Computed values

Compound  Space group  System  Functional  Remark  γ_surf [J m⁻²]
ordered Ta₀.₈Nb₀.₂C  C2/m  (100) surface, 13.7 Å thick layer  PBE  -  3.27
TiGe₂O₆  C2  (001) surface, 5.9 Å thick layer  PBE  -  1.43
D022 NbAl₃  -  (100) surface, 7.7 Å thick layer  PBE  doubtful: it includes the strain energy of another functional's geometry  2.01
CoCuGeSi  Pmc2₁  (010) surface, 11.5 Å thick layer  PET-OMat-S (machine-learned potential)  -  1.33
gamma-LiAlO₂  -  (001) surface, 4.7 Å thick layer  PBEsol  -  1.68
Fe₂Co₂PtNi intermetallic  Amm2  (010) surface, 3.6 Å thick layer  r2SCAN  doubtful: it includes the strain energy of another functional's geometry  2.36
indium gallium aluminum nitride InGaAlN₃  Cm  (010) surface, 8.1 Å thick layer  PET-OMat-S (machine-learned potential)  -  1.65
ordered Ga₀.₅Al₀.₅N  P3m1  (11-20) surface, 4.7 Å thick layer  SevenNet-l3i5 (machine-learned potential)  -  1.97
vanadium tin oxide VSnO₄  Cmmm  (100) surface, 6.5 Å thick layer  PET-OMat-S (machine-learned potential)  -  0.77
hcp Ru  P63/mmc  (10-10) surface, 9.3 Å film  SevenNet-l3i5 (machine-learned potential)  -  2.83
theta-TaN  -  (11-20) surface, 10.2 Å thick layer  SevenNet-0 (machine-learned potential)  -  1.96
titanium silicide TiSi  Cmmm  (010) surface, 4.2 Å thick layer  PET-OMat-S (machine-learned potential)  -  1.03
vanadium molybdenum arsenide VMoAs₂  P-3m1  (10-10) surface, 5.7 Å thick layer  LDA  doubtful: it includes the strain energy of another functional's geometry  1.49
rock-salt PbTe  -  (001) surface, 9.8 Å thick layer  MACE-MPA-0 (machine-learned potential)  -  0.19
palladium phosphide Pd₃P  Pnma  (010) surface, 7.4 Å thick layer  LDA  doubtful: it includes the strain energy of another functional's geometry  1.81
LiCuHBr  R3m  (11-20) surface, 5.6 Å thick layer  PBEsol  doubtful: it includes the strain energy of another functional's geometry  0.18